First-principles data

Formula  Symmetry  Theory  Result
Rb3Ce(AsO4)2  P-3m1  r²SCAN+U  energy above the convex hull 0.0 meV atom⁻¹; mass per unit volume 4.42 g/cm^3
BeS  P42/mnm  r2SCAN meta-GGA  average Bader charge of Be 1.68 e; average Bader charge of S -1.68 e
Cs2TlRuCl6  Fm-3m  r²SCAN+rVV10  on-site magnetic moment m_Ru 0.75 Bohr magnetons
KNaWF6  P-31c  r²SCAN+U  K 3p PDOS per atom integrated over occupied states 6.0; potassium 3p band centre (filled states only, valence band top at zero) -12.34 eV; W 5d PDOS per atom integrated over occupied states 3.3; tungsten 5d band centre (filled states only, valence band top at zero) -4.02 eV; F 2p PDOS per atom integrated over occupied states 5.6; fluorine 2p band centre (filled states only, valence band top at zero) -4.92 eV